DFT results

| Crystal | Space group | Method | Result |
|---|---|---|---|
| Ba₂Pt₄AuSn₃ | P-4m2, No. 115 | DFT-r2SCAN | real part of the dielectric constant at a wavelength of 633 nm -4.8; imaginary part of the dielectric function at 633 nm 15 |
| V5Mn4Co | P4/mmm | DFT-r2SCAN | V 3d PDOS per atom integrated over occupied states 3.9; occupied V 3d band centre relative to E_F -2.06 eV; Mn 3d PDOS per atom integrated over occupied states 5.8; occupied Mn 3d band centre relative to E_F -2.55 eV; Co 3d PDOS per atom integrated over occupied states 7.8; occupied Co 3d band centre relative to E_F -2.51 eV |